| Compound | System | Functional | Remark | Result |
|---|---|---|---|---|
| InGaZnO$_{4}$ (R3m) with [Lu_In] = 7.7×10²⁰ cm⁻³ (6.25% of all In sites) | layered Ga/Zn ordering, periodically repeated neutral impurities, r2SCAN lattice of the pure host crystal, spin-orbit coupling not included | TASK on r²SCAN geometries | not checked against measurements | folding-corrected conduction band slope dE/dk relative to the undoped band's, at the energy one electron per dopant would fill up to 1.01; retained spectral weight (unfolded conduction band, at the level for 1 electron/dopant) 98 %; Lu-projected weight of the conduction band at the E$_{F}$ expected for one electron per dopant 0.4 %; site-projected conduction-band weight (replaced atom, before doping, at the level reached with one electron per dopant) 1.7 % |
| PF$_{2}$O* dissociation to PFO* + F* at the (111) surface of platinum | - | harmonic transition-state theory on rev-vdW-DF2 | this method missed its lab check on barriers | lg(k$_{fwd}$/s⁻¹) at 200 °C -4.3; lg(k$_{fwd}$/s⁻¹) at 300 °C -1.4; lg(k$_{fwd}$/s⁻¹) at 400 °C 0.7; lg(k$_{rev}$/s⁻¹) at 300 °C, site-normalised, unit coverages 7.3 |
| cubic indium oxide | Tc substitutional on In, +3 charge state, spin-1/2, at the In site with 6 O neighbors at an average distance of 2.19 Å, near-C2 symmetry | PBEsol on HSE06 geometries | - | net unpaired spin on all indium atoms combined 0.04 electrons; net unpaired spin on all oxygen atoms combined 0.28 electrons; net unpaired spin on all technetium atoms combined 0.68 electrons |
| GaSb (space group F-43m) doped with C to 1.1×10²¹ cm⁻³ (6.25% substitution of Sb) | periodically arranged neutral impurities, cell dimensions from r2SCAN+rVV10 for the undoped crystal, no spin-orbit interaction | DFT-r2SCAN | not checked against measurements | hole–dopant coupling strength (RMS matrix element × cell volume, Δk = 0.73 Å⁻¹, 0.32 eV from the VBM) 120 eV Å³ |